gas-phase electron-impact dissociative ionization Si(SiH3)F2 + e⁻ → SiH3⁺ + SiF2 + 2e⁻ by r2SCAN-D4//ωB97X-D3(BJ) (remark: not checked against measurements) => 0 K thermochemical limit for the reaction 9.72 eV
monoclinic P21/c HfO2 co-doped with La (6.25%) and W (3.12%) on the cation sublattice, stress-free, Hf29La2WO64 SQS supercell, one configuration by HSE06 on r2SCAN+rVV10 geometries (remark: not checked against measurements) => shift of the highest occupied level from its position in the polar Pca2_1 phase, using anion alignment 0.02 eV, conduction-band-minimum shift from the polar Pca21 phase's value, anion-aligned -0.05 eV
SiGe (F-43m) with Sn on 3.12% of the Ge sites (7.3×10²⁰ cm⁻³), ordered alloy, periodic array of neutral dopants, at the undoped r2SCAN lattice, no spin-orbit coupling by LAK on r2SCAN geometries (remark: not checked against measurements) => dopant scattering strength for electrons 0.04 eV from the band edge at scattering vector 0.57 Å⁻¹, as rms matrix element times cell volume 11 eV Å³
RuCl4(g) + 4 Al(CH3)3(g) → Ru(s) + 4 Al(CH3)2Cl(g) + 4 CH3(g) by CCSD(T) with measured sublimation enthalpies => ΔH_rxn(298 K) -1.05 eV
isolated B⁰–Ta⁰ atom pair, head-on impact, CM-frame energies, lowest electronic state obtained by scalar-relativistic r2SCAN (remark: not checked against measurements; lacks spin-orbit coupling, which matters here) => closest-approach distance at 1 eV 1.469 Å, closest-approach distance at 3 eV 1.399 Å, closest-approach distance at 10 eV 1.243 Å, closest-approach distance at 30 eV 1.048 Å, closest-approach distance at 100 eV 0.817 Å, closest-approach distance at 300 eV 0.611 Å
gas-phase ion-pair formation e⁻ + IrCp(CO) → Ir(CO)⁺ + Cp⁻ + e⁻ by PBE0-D3(BJ)//ωB97X-D3(BJ) (remark: not checked against measurements; a ground state's spin is unsure) => 0 K thermochemical limit for the reaction 10.04 eV
dissociation of CH3NCH2* into CH3NCH* and H* on Si-terminated hexagonal MoSi2(10-11) by optB88-vdW//rev-vdW-DF2 (remark: not checked against measurements) => reaction energy at infinite separation of the adsorbed species -0.13 eV
Nb(NtBu)(NEt2)3 adsorbed on hydroxylated α-Al2O3(0001), with 15.3 bridging OH per nm², coverage 0.73 per nm², intact by ωB97M-V//r2SCAN+rVV10 (remark: not checked against measurements) => adsorption energy, negative when adsorption is favourable -1.38 eV
a-InGaZnO4 (low density, 4.75 g/cc), O atom (of a hydroxyl; neighbours In at 2.24 Å (which has 6 O), In at 2.25 Å (6 O), In at 2.26 Å (5 O); H at 0.976 Å; 0.98 Å from the defect) at interstitial H (charge -1; as a hydroxyl; nearest metals In at 2.7 Å, In at 2.8 Å, In at 2.8 Å, Ga at 2.8 Å and Ga at 2.9 Å) by HSE06 on r2SCAN geometries (remark: such values missed their lab check; a learned potential made the glass; it may ionize in a larger cell; metals trap two of the electrons, and in HSE06 such forms are almost never as stable as charge +1; includes a lasting rearrangement of the glass) => nuclear quadrupole coupling constant C_Q of ¹⁷O -5.62 MHz, asymmetry parameter η of the electric field gradient tensor 0.43
bilayer of α-In2Se3-type Ga2Se3 (fourfold side up) on α-In2Se3-type Ga2Se3 (fourfold side down) with its upper layer shifted 7/12 of the cell's long diagonal from AbBcA AbCcA stacking, sites lettered from the bottom, anions in capitals, AbBcA BcAaB is at 1/3 by r2SCAN+rVV10 (remark: not checked against measurements) => energy relative to AbBcA BcAaB stacking 15.40 meV per unit cell, vertical separation between the closest atomic planes of neighboring layers 3.316 Å
Pb2ZrTiO6 (R3m, No. 160), point defect Ru_{i} by r²SCAN (remark: the spin is unsure; a lower state may be missing) => unpaired electron count at charge +5 3, unpaired electron count at charge +4 2, unpaired electron count at charge +2 0.0, unpaired electron count at charge +1 1, unpaired electron count at charge 0 0.0
CCCC on tetragonal WSi2(112) with Si termination by RPBE//rev-vdW-DF2 (remark: the same calculation in rev-vdW-DF2 missed its lab check) => E_f (vs. CH4(g), H2(g)) 8.44 eV
HfO2/nitrided-SiO2 gate stack on Si(001), Si atom (bonded to 3 O at 1.61 to 1.63 Å and 1 N at 1.67 Å; 2.2 Å into the amorphous SiO2 from the Si/SiO2 interface at the channel's upper face) in a stack by PBEsol ΔSCF on HSE06 geometries (remark: atoms' shifts narrowly missed their lab check; one small model of the interface; the frozen core made Si's shifts 12% too large in test molecules; includes this model's interface dipole) => Si 2p core-level shift with respect to the mean binding energy in the silicon interior 2.29 eV, initial-state (IS) term of the Si 2p core-level shift (CLS) with the mean line inside the Si taken as zero 0.55 eV, final-state part of the Si 2p CLS (vs. Si interior mean) 1.74 eV
zinc-blende GaAs (F-43m, No. 216), point defect F_{As} by DD-RSH-CAM (remark: spin-orbit coupling matters here, and is left out) => charge-state transition level (+2/0) referenced to the VBM 0.47 eV, charge-state transition level (+2/0) under the CBM 1.10 eV
gas-phase dissociation acac → CH3C(O)CHCO + CH3, parent molecule: the neutral radical of the acetylacetonato ligand by B2GP-PLYP-D3(BJ)//ωB97X-D3(BJ) (remark: not checked against measurements) => BDE(0 K) 1.05 eV
NH2N* on Ni(111) by RPBE//rev-vdW-DF2 (remark: the same calculation in rev-vdW-DF2 missed its lab check) => E_f (vs. NH3(g), H2(g)) 1.82 eV
gas-phase reaction SiH3(dmp) → SiH3 + dmp, dmp: 3-dimethylaminopropyl by ωB97M-V//PBE0-D3(BJ) (remark: not checked against measurements) => reaction enthalpy for bond cleavage at 298 K 368.1 kJ mol⁻¹, Gibbs free energy change of the reaction at 298 K and 1 bar 311 kJ mol⁻¹, Gibbs free energy change of the reaction at 500 K and 1 bar 271 kJ mol⁻¹, Gibbs free energy change of the reaction at 700 K and 1 bar 232 kJ mol⁻¹
otherwise H-terminated Si(001)-(2×1), reaction SiHCl3(g) → SiHCl2* + Cl* (dissociative adsorption; SiHCl2 goes to the Sn atom and Cl to the Si atom) at the two atoms of one dimer (bare Si and bare Sn), 2.36 nm² slab cell by transition-state theory on HSE06-D3(BJ)//r2SCAN+rVV10 with a ωB97M-V cluster correction (remark: r2SCAN+rVV10 missed its lab check on barriers) => common logarithm of the barrier-crossing frequency per free site, in s⁻¹, from the gas at 1 Torr and 400 °C 0.2, common logarithm of the barrier-crossing frequency per free site, in s⁻¹, from the gas at 1 Torr and 600 °C 0.4, common logarithm of the barrier-crossing frequency per free site, in s⁻¹, from the gas at 1 Torr and 800 °C 0.6, common logarithm of the barrier-crossing frequency per free site, in s⁻¹, from the gas at 1 Torr and 1000 °C 0.8, log10(k/s⁻¹) from the adsorbed state at 400 °C 7.5, log10(k/s⁻¹) from the adsorbed state at 600 °C 8.4
Ta(HCl)(NH)Cl3 adsorbed on the N-terminated (10-11) surface of ε-TaN by rev-vdW-DF2 (remark: some starts fell apart, so it may be short-lived) => q_Bader(ads) -0.95 e, adsorbate-induced work function change, one adsorbate per 1.12 nm² -0.30 eV, top harmonic vibrational frequency of the adsorbed species 3223 cm^-1
α-cristobalite SiO2(101) surface with 4.9 single silanol groups per nm², Br atom (bonded to Zr; one of 4 alike) of intact adsorbed ZrBr4, adsorbed at an areal density of 0.61/nm² by r2SCAN ΔSCF on r2SCAN+rVV10 geometries (remark: not checked against measurements) => Br 3d5/2 binding energy shift relative to Br bonded to Zr in gas-phase ZrBr4 -1.44 eV, Br 3d5/2 initial-state shift vs. Zr-bound Br in ZrBr4(g) -0.68 eV, final-state term of ΔBE(Br 3d5/2) vs. gas-phase ZrBr4 (reference Br bonded to Zr) -0.76 eV
germanium (100) surface, initially bare with p(2×2) buckled dimers, with 4.7 × 10¹⁴ H atoms/cm² adsorbed, lateral cell area of 1.28 nm² by r2SCAN+rVV10 (remark: this method missed its lab check on level shifts) => valence band maximum of the slab relative to vacuum -4.94 eV, conduction band edge position of the slab vs. vacuum -4.09 eV
the gas-phase reaction B(CF3)3 → B(CF3)2 + CF3 by PBE0-D3(BJ) (remark: not checked against measurements) => reaction enthalpy for bond cleavage at 298 K 399.2 kJ mol⁻¹, entropy of reaction, ΔS_rxn (T = 298 K, P = 1 bar) 196 J/(mol K)
isolated Br⁰–Tl⁰ atom pair, interaction energy as a fraction of the bare internuclear repulsion, lowest state identified by scalar-relativistic r2SCAN (remark: not checked against measurements) => interatomic screening function at 0.8 Å separation 0.0125, interatomic screening function at 0.9 Å separation 0.00867, interatomic screening function at 1 Å separation 0.00601
F⁻ formation from gaseous IrHF by electron-induced ion-pair dissociation, leaving IrH⁺ by B2GP-PLYP-D3(BJ)//ωB97X-D3(BJ) (remark: not checked against measurements; a ground state's spin is unsure) => 0 K thermochemical limit for the reaction 9.33 eV
bare, unpassivated (110) NiAl, Cl atom (bonded to In) of intact adsorbed InCl3, adsorbed at an areal density of 1.08/nm² by r2SCAN ΔSCF on r2SCAN+rVV10 geometries (remark: not checked against measurements) => initial-state part of BE(Cl 2p3/2) + Φ(adsorbate-free surface) − BE(2p3/2 of In-bonded Cl in InCl3 gas) -1.13 eV
gaseous As(SH)2, name: bis(sulfanyl)arsenic by ωB97X-D3(BJ) => zero-point vibrational energy (ZPVE) 0.525 eV, min. harmonic vib. freq. 150 cm^-1, highest ν_harm 2750 cm^-1
the aqueous cleavage of the Si-N bond of Si(NH2)3-NHBH2 (a cluster model of SiBN) by HF, 3 further explicit waters, etchant at 1 mol/L, associative path by ωB97M-V/SMD//B3LYP-D4 (remark: this method missed its lab check) => product-complex free energy at 25 °C, referenced to the free reactants -89.5 kJ mol⁻¹
2×1-reconstructed clean Si(001) surface at +1.5% biaxial in-plane strain, reaction SiH3CH3(g) → SiH2CH3* + H* (dissociative adsorption) at the two atoms of one dimer (bare Si and bare Si), 2.44 nm² slab cell by HSE06-D3(BJ)//r2SCAN+rVV10 (remark: not checked against measurements) => reactant adsorption energy (negative if bound) -0.67 eV, E(product) − E(separated reactants) -2.44 eV
bare W(110) versus 4H-SiC(0001), with one OH on each top Si atom, initial uptake of tetrakis(dimethylamido)hafnium with no inhibitor, P_prec = 10 Pa by transition-state theory on optB88-vdW//r2SCAN+rVV10 (no better than guessing on published processes) (remark: r2SCAN+rVV10 missed its lab check on sticking probabilities; first steps on ideal surfaces, not a film's selectivity; this approach missed its lab check on selectivity; uptake on W(110) may be too high; uptake on hydroxylated SiC may be too high) => log10 of the uptake rate on W(110) over that on hydroxylated SiC at 150 °C 0.0, log10 of the uptake rate on W(110) over that on hydroxylated SiC at 250 °C 0.0, log10 of the uptake rate on W(110) over that on hydroxylated SiC at 350 °C 1.0
hydrogenated amorphous carbon (a-C:H, 36 at.% H, C96H54 cell), one Xe atom, one cell's permeation bottleneck, inside a ring of 21 C, center 1.62 Å from the nearest original glass atom position, tightest contact 2.14 Å from Xe to H by PBE0-D3(BJ) on r2SCAN+rVV10 geometries (remark: not checked against measurements; the glass is a bond-switching model) => activation energy for permeation, from the gas phase to the top of the easiest path through the glass 4.03 eV, diffusion energy barrier ΔE_diff (top of the easiest pathway through the glass, with the lowest-energy site as zero) 2.98 eV
gaseous TiCl3(OPh) by PBE0-D3(BJ) => dipole moment of the molecule, μ 3.37 D, HOMO energy, E_HOMO -7.38 eV, calculated E_gap (HOMO-LUMO) 4.32 eV, zero-point energy (ZPE) 261.0 kJ mol⁻¹, standard entropy S° at 298 K 476 J/(mol K), harmonic wavenumber of the strongest infrared band 1306 cm^-1
polar o-ZrO2 with 3.12% of the cations replaced by Sr and 1.56% of the O sites left vacant as compensation, (111) layer strained biaxially by -1%, random alloy modelled by a single Zr31SrO63 SQS, no domain walls, long axis as 1 and polarization direction as 3, fluorite taken as the nonpolar reference by GGA-PBEsol (remark: not checked against measurements) => C44 80 GPa, C55 81 GPa, C66 112 GPa